Crystal	Symmetry	System	Functional	Substitution energy E_sub [eV]
ordered In0.5Al0.5As	Amm2, No. 38	Pb at the In position (Pb_In) (8-fold site), 1/12 substitution	MACE-MPA-0 (machine-learned potential)	0.04